Simulation summary

Li2GeSe3 (Cmc21, no. 36), temperature: 300 by Boltzmann equation in r2SCAN => direction-averaged lattice contribution to the thermal conductivity at room temperature from Boltzmann transport theory at the r2SCAN level 3.35 W/m-K
La2GeI2 (R-3m, no. 166) by Boltzmann equation in r2SCAN+D4 => direction-averaged lattice contribution to the thermal conductivity at room temperature from Boltzmann transport theory at the r2SCAN level 3.30 W/m-K
PdRaO2 (Cmcm, no. 63), temperature: 300 by Boltzmann equation in r2SCAN => direction-averaged lattice contribution to the thermal conductivity at room temperature from Boltzmann transport theory at the r2SCAN level 6.36 W/m-K
AlGaCaAs2 (R3m, no. 160), temperature: 300, grain: 50 by Boltzmann equation in r2SCAN+rVV10 => direction-averaged lattice contribution to the thermal conductivity at room temperature from Boltzmann transport theory at the r2SCAN level 7.17 W/m-K, smallest principal value of the lattice thermal conductivity tensor at room temperature from the Boltzmann transport equation with r²SCAN 6.41 W/m-K, r2SCAN Boltzmann-transport lattice thermal conductivity anisotropy (highest/lowest direction) at room temperature 1.18, average phonon linewidth-to-frequency ratio at room temperature from the Boltzmann transport equation with r2SCAN 0.8 %, proportion of κ_L due to wave-like phonon tunnelling at room temperature (Boltzmann equation, r2SCAN) 4 %, κ_L (r2SCAN+vdW, 300 K, grain size 50 nm) 3.5 W/m-K
ZnLa2BaS5 (I4/mcm, no. 140) by Boltzmann equation in r2SCAN => direction-averaged lattice contribution to the thermal conductivity at room temperature from Boltzmann transport theory at the r2SCAN level 1.39 W/m-K
scheelite-type ZnSrF4, temperature: 300 by Boltzmann equation in r2SCAN => direction-averaged lattice contribution to the thermal conductivity at room temperature from Boltzmann transport theory at the r2SCAN level 1.88 W/m-K
BeNaSb (P63/mmc, no. 194), temperature: 300, grain: 50 by Boltzmann equation in r2SCAN => direction-averaged lattice contribution to the thermal conductivity at room temperature from Boltzmann transport theory at the r2SCAN level 6.73 W/m-K, lattice contribution to the thermal conductivity κ_lat (300 K, 50 nm grains, r2SCAN) 3.9 W/m-K
SrPtRh2O6 (C2/m), temperature: 300 by Boltzmann equation in r2SCAN => direction-averaged lattice contribution to the thermal conductivity at room temperature from Boltzmann transport theory at the r2SCAN level 18.46 W/m-K
Cs2Ge2Se5 (C2/c, no. 15), temperature: 300 by Boltzmann equation in r2SCAN+rVV10 => direction-averaged lattice contribution to the thermal conductivity at room temperature from Boltzmann transport theory at the r2SCAN level 0.27 W/m-K, smallest principal value of the lattice thermal conductivity tensor at room temperature from the Boltzmann transport equation with r²SCAN 0.21 W/m-K, r2SCAN Boltzmann-transport lattice thermal conductivity anisotropy (highest/lowest direction) at room temperature 1.62, mean phonon Γ/ω (r2SCAN+vdW, 300 K) 4.1 %, relative coherence contribution to the lattice thermal conductivity at room temperature (dispersion-corrected r2SCAN) 47 %
ThK2Cs3P3 (C2/m, no. 12), temperature: 300 by Boltzmann equation in r2SCAN+rVV10 => direction-averaged lattice contribution to the thermal conductivity at room temperature from Boltzmann transport theory at the r2SCAN level 0.43 W/m-K
Zn8BaS9 (P-4m2, no. 115), temperature: 300 by Boltzmann equation in r2SCAN => direction-averaged lattice contribution to the thermal conductivity at room temperature from Boltzmann transport theory at the r2SCAN level 6.86 W/m-K, κ_lat along the lowest-conductivity axis (T = 300 K, r²SCAN) 4.87 W/m-K, r2SCAN anisotropy ratio (max/min) of the lattice thermal conductivity κ_L at room temperature 1.6, mean fractional phonon linewidth ⟨Γ/ω⟩ at room temperature from r²SCAN 1.9 %, proportion of κ_L due to wave-like phonon tunnelling at room temperature (Boltzmann equation, r2SCAN) 3 %
UY6O12 (R-3, no. 148) by Boltzmann equation in r2SCAN => direction-averaged lattice contribution to the thermal conductivity at room temperature from Boltzmann transport theory at the r2SCAN level 4.95 W/m-K
layered RhLiO2, temperature: 300, grain: 20 by Boltzmann equation in r2SCAN => direction-averaged lattice contribution to the thermal conductivity at room temperature from Boltzmann transport theory at the r2SCAN level 6.82 W/m-K, lattice contribution to the thermal conductivity κ_lat (300 K, 20 nm grains, r2SCAN) 4.5 W/m-K
AlRhO3 (P63/mmc), temperature: 300, grain: 20 by Boltzmann equation in r2SCAN => direction-averaged lattice contribution to the thermal conductivity at room temperature from Boltzmann transport theory at the r2SCAN level 85.26 W/m-K, lattice contribution to the thermal conductivity κ_lat (300 K, 20 nm grains, r2SCAN) 17.1 W/m-K
TaAlCa2O6 (R-3, no. 148), temperature: 300, grain: 20 by Boltzmann equation in r2SCAN => direction-averaged lattice contribution to the thermal conductivity at room temperature from Boltzmann transport theory at the r2SCAN level 2.41 W/m-K, smallest principal value of the lattice thermal conductivity tensor at room temperature from the Boltzmann transport equation with r²SCAN 2.34 W/m-K, r2SCAN Boltzmann-transport lattice thermal conductivity anisotropy (highest/lowest direction) at room temperature 1.04, average phonon linewidth-to-frequency ratio at room temperature from the Boltzmann transport equation with r2SCAN 5.6 %, proportion of κ_L due to wave-like phonon tunnelling at room temperature (Boltzmann equation, r2SCAN) 29 %, lattice contribution to the thermal conductivity κ_lat (300 K, 20 nm grains, r2SCAN) 2.3 W/m-K
Th2O9P2 (Cmce, no. 64), temperature: 300 by Boltzmann equation in r2SCAN => direction-averaged lattice contribution to the thermal conductivity at room temperature from Boltzmann transport theory at the r2SCAN level 2.56 W/m-K, κ_lat along the lowest-conductivity axis (T = 300 K, r²SCAN) 1.99 W/m-K, r2SCAN anisotropy ratio (max/min) of the lattice thermal conductivity κ_L at room temperature 1.8, mean fractional phonon linewidth ⟨Γ/ω⟩ at room temperature from r²SCAN 3.9 %, proportion of κ_L due to wave-like phonon tunnelling at room temperature (Boltzmann equation, r2SCAN) 13 %
rhombohedral TiBaO3 (R3m, no. 160), temperature: 300, grain: 20 by Boltzmann equation in r2SCAN => direction-averaged lattice contribution to the thermal conductivity at room temperature from Boltzmann transport theory at the r2SCAN level 7.29 W/m-K, lattice contribution to the thermal conductivity κ_lat (300 K, 20 nm grains, r2SCAN) 3.5 W/m-K; vs experiment: TiBaO3 (P4mm): thermal conductivity = 4.8 W/(m K) (250 K)
PdMg2O4 (Imma, no. 74) by Boltzmann equation in r2SCAN => direction-averaged lattice contribution to the thermal conductivity at room temperature from Boltzmann transport theory at the r2SCAN level 38.99 W/m-K
Ga2GeO5 (C2/m, no. 12), temperature: 300 by Boltzmann equation in r2SCAN => direction-averaged lattice contribution to the thermal conductivity at room temperature from Boltzmann transport theory at the r2SCAN level 14.07 W/m-K
HfTl2Se3 (P21/m, no. 11), temperature: 300 by Boltzmann equation in r2SCAN+rVV10 => direction-averaged lattice contribution to the thermal conductivity at room temperature from Boltzmann transport theory at the r2SCAN level 0.69 W/m-K
Tl3LaCu2S4 (C2/m), temperature: 300 by Boltzmann equation in r2SCAN+rVV10 => direction-averaged lattice contribution to the thermal conductivity at room temperature from Boltzmann transport theory at the r2SCAN level 0.49 W/m-K
KIrS2 (R-3m), temperature: 300 by Boltzmann equation in r2SCAN => direction-averaged lattice contribution to the thermal conductivity at room temperature from Boltzmann transport theory at the r2SCAN level 13.94 W/m-K, κ_lat along the lowest-conductivity axis (T = 300 K, r²SCAN) 3.72 W/m-K, r2SCAN anisotropy ratio (max/min) of the lattice thermal conductivity κ_L at room temperature 5.1, mean fractional phonon linewidth ⟨Γ/ω⟩ at room temperature from r²SCAN 0.8 %, proportion of κ_L due to wave-like phonon tunnelling at room temperature (Boltzmann equation, r2SCAN) 0.0 %
CdGeP2O8 (C2/m, no. 12), temperature: 300 by Boltzmann equation in r2SCAN => direction-averaged lattice contribution to the thermal conductivity at room temperature from Boltzmann transport theory at the r2SCAN level 4.00 W/m-K
TaOBr2 (C2/m, no. 12), temperature: 300 by Boltzmann equation in r2SCAN+rVV10 => direction-averaged lattice contribution to the thermal conductivity at room temperature from Boltzmann transport theory at the r2SCAN level 9.31 W/m-K, smallest principal value of the lattice thermal conductivity tensor at room temperature from the Boltzmann transport equation with r²SCAN 0.87 W/m-K, ratio of the largest to the smallest principal lattice thermal conductivity at room temperature in r2SCAN with van der Waals interactions 16.4, mean phonon Γ/ω (r2SCAN+vdW, 300 K) 1.5 %, proportion of κ_L due to wave-like phonon tunnelling at room temperature (Boltzmann equation, r2SCAN) 2 %
YKSb4O12 (P-31m, no. 162), temperature: 300 by Boltzmann equation in r2SCAN => direction-averaged lattice contribution to the thermal conductivity at room temperature from Boltzmann transport theory at the r2SCAN level 6.17 W/m-K, κ_lat along the lowest-conductivity axis (T = 300 K, r²SCAN) 1.01 W/m-K, r2SCAN anisotropy ratio (max/min) of the lattice thermal conductivity κ_L at room temperature 8.7, mean fractional phonon linewidth ⟨Γ/ω⟩ at room temperature from r²SCAN 1.1 %, proportion of κ_L due to wave-like phonon tunnelling at room temperature (Boltzmann equation, r2SCAN) 4 %
SmCuS2 (P21/c), temperature: 300 by Boltzmann equation in r2SCAN => direction-averaged lattice contribution to the thermal conductivity at room temperature from Boltzmann transport theory at the r2SCAN level 1.69 W/m-K, κ_lat along the lowest-conductivity axis (T = 300 K, r²SCAN) 1.57 W/m-K, r2SCAN anisotropy ratio (max/min) of the lattice thermal conductivity κ_L at room temperature 1.2, mean fractional phonon linewidth ⟨Γ/ω⟩ at room temperature from r²SCAN 4.6 %, proportion of κ_L due to wave-like phonon tunnelling at room temperature (Boltzmann equation, r2SCAN) 15 %
Ba3CoC3N3 (P63/m, no. 176) by Boltzmann equation in r2SCAN => direction-averaged lattice contribution to the thermal conductivity at room temperature from Boltzmann transport theory at the r2SCAN level 2.81 W/m-K
CdCrO4 (Cmcm), temperature: 300 by Boltzmann equation in r2SCAN => direction-averaged lattice contribution to the thermal conductivity at room temperature from Boltzmann transport theory at the r2SCAN level 3.76 W/m-K
AgCs3Ge4 (Pmmn, no. 59), temperature: 300 by Boltzmann equation in r2SCAN => direction-averaged lattice contribution to the thermal conductivity at room temperature from Boltzmann transport theory at the r2SCAN level 0.43 W/m-K
ZnLi2SiO4 (I-42m, no. 121), temperature: 300 by Boltzmann equation in r2SCAN => direction-averaged lattice contribution to the thermal conductivity at room temperature from Boltzmann transport theory at the r2SCAN level 19.22 W/m-K, κ_lat along the lowest-conductivity axis (T = 300 K, r²SCAN) 11.77 W/m-K, r2SCAN anisotropy ratio (max/min) of the lattice thermal conductivity κ_L at room temperature 1.9, mean fractional phonon linewidth ⟨Γ/ω⟩ at room temperature from r²SCAN 1.0 %, proportion of κ_L due to wave-like phonon tunnelling at room temperature (Boltzmann equation, r2SCAN) 2 %
SnBa3S (Pnma, no. 62), temperature: 300 by Boltzmann equation in r2SCAN+rVV10 => direction-averaged lattice contribution to the thermal conductivity at room temperature from Boltzmann transport theory at the r2SCAN level 0.86 W/m-K, smallest principal value of the lattice thermal conductivity tensor at room temperature from the Boltzmann transport equation with r²SCAN 0.78 W/m-K, r2SCAN Boltzmann-transport lattice thermal conductivity anisotropy (highest/lowest direction) at room temperature 1.25
BeCO3 (Ama2, no. 40), temperature: 300 by Boltzmann equation in r2SCAN => direction-averaged lattice contribution to the thermal conductivity at room temperature from Boltzmann transport theory at the r2SCAN level 4.44 W/m-K